Formula & Case & Theory & Remark & Result \\
\hline
superlattice built from repeated rutile TiO₂/GeO₂ (101) bilayers & 3 and 1 cation planes in turn, stress-free, space group P21/c, the ideal rutile cell's axes & r²SCAN+rVV10 & not checked against measurements & unit cell parameter a 4.536 angstrom; unit-cell dimension b 4.533 angstrom; unit-cell edge length c 2.945 angstrom; formula-unit volume 30.28 Å3; maximum angular distortion of the unit cell from 90° 0.1 ° \\
KTaO₃ (perovskite) & (111) film at 0% biaxial strain, space group Pm-3m, pseudocubic axes a ≤ b ≤ c & r²SCAN+rVV10 & not checked against measurements & unit cell parameter a 3.982 angstrom; unit-cell dimension b 3.982 angstrom; unit-cell edge length c 3.982 angstrom; formula-unit volume 63.14 Å3; average bond angle at anions shared by neighboring octahedra 180.0 ° \\
zinc blende Al0.67Sc0.33N with Zn on 2.08% of the cation sites and Ti on 2.08% of the cation sites & stress-free, one quasi-random Al30Sc16TiZnN48 cell & PBEsol & not checked against measurements & a lattice parameter 4.540 angstrom \\